Task: estimate the rev-vdW-DF2 result for SiGe (R-3m).
Answer: calculated minimum direct band gap 0.359 eV

Task: estimate the rSCAN result for Sc2InN3 (I4/mmm) (-1.5% uniaxial strain along [001]).
Answer: calculated minimum direct band gap 0.981 eV